First-principles data

## Ca₄Pd₃Ge (Pmn2₁)
r2SCAN results
mass per unit volume: 4.74 g cm⁻³
energy relative to competing phases: 60 meV/atom
cohesive energy E_c: 3.73 eV atom⁻¹
N(E_F): 0.63 per eV per atom

## TlYZrS₆ (Imm2)
HSE06 results
calculated energy band gap: 1.71 eV

## AgMgF₃ (R-3c)
r2SCAN results
mass per unit volume: 5.27 g cm⁻³
energy relative to competing phases: -19 meV/atom
cohesive energy E_c: 4.22 eV atom⁻¹

## CaHfO₂(OH)₂ (P2₁/c)
r²SCAN+rVV10 results
mass per unit volume: 5.69 g cm⁻³
energy relative to competing phases: 41 meV/atom
cohesive energy E_c: 5.81 eV atom⁻¹

## FrCaI₃ (Pnma)
r²SCAN+rVV10 results
mass per unit volume: 4.71 g cm⁻³
energy relative to competing phases: 9 meV/atom

## Rb₆V₁₁O₂₈ (Pm)
r²SCAN+U results
mass per unit volume: 3.72 g cm⁻³
energy relative to competing phases: 29 meV/atom

## P2O5 (Fdd2)
r²SCAN+rVV10 results
modulus of rigidity (G): 28 GPa
Young's modulus: 70 GPa
measured: P2O5 (amorphous): shear modulus 12.1 GPa, Young's modulus 31.4 GPa

## Cs2LuReH6 (Fm-3m)
r²SCAN+rVV10 results
ΔE_f: 0.08 eV atom⁻¹

## Sr₃Fe₂O₅ (Immm)
r²SCAN+U results
mass per unit volume: 5.18 g cm⁻³
energy relative to competing phases: 15 meV/atom

## CoTcCl5 (C2/m)
r²SCAN+U+rVV10 results
volume: 22.3 Å³ per atom

## Rb₄Cu₄S₅ (Cmmm)
r2SCAN results
calculated energy band gap: 0.00 eV

## NbMo₂N₂ (P6₃/mmc), no spin
r2SCAN results
modulus of rigidity (G): 145 GPa
Young's modulus: 378 GPa

## RbCdBrCl2 (P4/mbm)
PBEsol results
magnetic moment per atom: 0.00 μB/atom

## disilver telluride (Ag₂Te) (P-3m1)
PBE results
calculated minimum direct energy gap: 2.76 eV

## Eu₂HClF₂ (Pmn2₁)
r²SCAN+U, with Eu²⁺ and U = 5 eV results
lowest empty 4f level in r2SCAN+U: 11.9 eV
top of the occupied 4f states (r2SCAN+U): 1.3 eV

## ScMnBi₂ (P-6m2)
r2SCAN results
remark: the magnetic order is undecided
magnetic moment per atom: 0.96 μB/atom

## CaLaNiSi₂ (C2/m)
r2SCAN results
volume: 20.9 Å³ per atom

## LaCdIn (P6₃/mmc)
r2SCAN results
bulk modulus B_0: 55 GPa

## SrPbFe₂O₅ (P4/nmm)
r2SCAN results
mass per unit volume: 6.79 g cm⁻³
cohesive energy E_c: 5.00 eV atom⁻¹

## Cr₂Mn₂Ge₂N (I-4m2)
r²SCAN+rVV10 results
magnetic moment per atom: 0.00 μB/atom

## ordered Fe₂Ga₀.₇₅Al₀.₂₅ (Imm2)
r2SCAN results
mass per unit volume: 7.57 g cm⁻³
cohesive energy E_c: 4.23 eV atom⁻¹
N(E_F): 0.464 per eV per atom

## YCuIn (P-62m)
PBE results
magnetic moment per atom: 0.00 μB/atom

## sodium fluoborate (NaBF₄) (I4₁/a)
r2SCAN results
ΔE_f: -3.16 eV atom⁻¹
measured: NaBF4 (Cmcm): formation enthalpy -1774 kJ/mol (single crystal, 298 K)

## Rb₂PtP₂ (Cmcm)
PBE results
volume: 30.8 Å³ per atom

## LaBO₂F₂ (C2)
HSE06 results
calculated minimum direct energy gap: 7.23 eV

## BaMgS₂ (I-42d)
HSEsol results
volume: 26.1 Å³ per atom

## Be₂GaF₇ (P2₁)
PBE results
ΔE_f: -2.97 eV atom⁻¹

## Ra11VO13 (P4/mmm)
r²SCAN+U results
ΔE_f: -2.64 eV atom⁻¹

## Nb₆InSn (Pm-3)
PBE results
mass per unit volume: 8.71 g cm⁻³
cohesive energy E_c: 6.00 eV atom⁻¹
N(E_F): 1.86 per eV per atom

## Na₃Pt₄Ge₄ (I-43m)
r2SCAN results
ΔE_f: -0.54 eV atom⁻¹

## Sr₄BiBr₅ (Immm)
r²SCAN+rVV10 results
volume: 36.1 Å³ per atom

## permanganate of potash (KMnO₄) (I4₁/a)
HSE06 results
calculated energy band gap: 3.18 eV